SiOCN glass (H atomic fraction 11%, model stoichiometry Si<sub>40</sub>O<sub>40</sub>N<sub>18</sub>C<sub>10</sub>H<sub>14</sub>), reaction Si-N + HF → Si-F + H-N of one molecule with one Si-N bond, one typical site, r(Si–N) = 1.72 Å, CN of attacked Si = 2 O + 2 N, CN of leaving N = 3 Si, θ(Si–N–Si) = 122°, 127° from the reacting bond by r²SCAN+rVV10 (remark: the glass is a bond-switching model; the attacked bond doesn't fully break) → zero-point correction to E<sub>TS</sub>, with the free gas and the empty glass as reference -0.01 eV, ZPE(products) − ZPE(free reactant molecule) − ZPE(empty glass) 0.13 eV
silicon-rich hydrogenated amorphous silicon nitride (SiN:H) with 13% H (modelled as Si52N56H16), reaction Si-Si + HF → Si-F + H-Si of one molecule with one Si-Si bond, at one 2.34 Å bond picked as typical, with the attacked Si bonded to 3 N and 1 Si, and the leaving Si to 3 N and 1 Si at angles of 94°, 101° and 129° to the bond by r²SCAN+rVV10 (remark: the glass is a bond-switching model; other bonds change too; the highest of 2 saddles) → zero-point correction to E<sub>TS</sub>, with the free gas and the empty glass as reference -0.04 eV
a-SiO<sub>2</sub> (1 OH per 6 Si, Si<sub>36</sub>O<sub>75</sub>H<sub>6</sub> supercell), reaction Si-O + HCl → Si-Cl + H-O of one molecule with one Si-O bond, single typical site: bond length 1.64 Å, Si under attack with 4 O neighbors, departing O with 2 Si neighbors and a bond angle of 132° by r²SCAN+rVV10 (remark: the glass is a bond-switching model; the highest of 2 saddles; includes a lasting rearrangement of the glass) → zero-point correction to E<sub>TS</sub>, with the free gas and the empty glass as reference 0.00 eV
α-cristobalite SiO<sub>2</sub>(101) with single silanols (one OH per surface Si) at 4.9 per nm², reaction O-Sn(NMe2)3* + OH → O-Sn(NMe2)2(NMeCH2)* + H2O (hydrogen abstraction by a radical; following O-H* + Sn(NMe2)4 → O-Sn(NMe2)3* + HNMe2; the grafted Sn is bonded to one O of the surface), 1.63 nm² supercell by r²SCAN+rVV10 → ΔZPE of the transition state relative to the separated reactants -0.01 eV, zero-point vibrational contribution to the energy of reaction, from isolated reactants to isolated products -0.04 eV